DFT results

crystal  system  method  remark  shortest H–Be bond length, q = -3 [Å]  H dopant offset from the lattice site at q = -3 [Å]
α-BeO  H-for-O substitution (H_{O})  HSE06  this charge state isn't settled  1.36  1.44